Computed values

compound  space group  functional  result
Ge1 Pt1 Te1  Pbca  DFT (r2SCAN)  average Pt Bader charge -0.68 e; average Ge Bader charge 0.64 e; average Te Bader charge 0.04 e
Cu1 Dy1 Pb1 Se3  Pnma  DFT (r2SCAN)  electron effective mass m* 0.62 mₑ